Q: What does rev-vdW-DF2 give for COH on Al-terminated RuAl(100)?
A: The net Bader charge of the adsorbate is -1.94 e, the adsorbate-induced work function change, one adsorbate per 1.07 nm² is -0.03 eV and the ω_max of the adsorbate (harmonic) is 3600 1/cm.

Task: estimate the r²SCAN result for slip by 1/3[1-100] on (0001) in GaN [P63mc] (in the glide set, with 10×10²⁰ free holes per cm³) (remark: not checked against measurements).
Answer: γ_usf with in-plane atomic positions held fixed and relaxation along the plane normal 1757 mJ/m², normalized displacement at the GSFE curve maximum, with atoms relaxed only normal to the fault plane 0.5, theoretical shear strength from the maximum slope of the γ-surface slip path, with relaxation only perpendicular to the slip plane 30.63 GPa and GSFE at full slip (normal relaxation only) 51.9 mJ/m²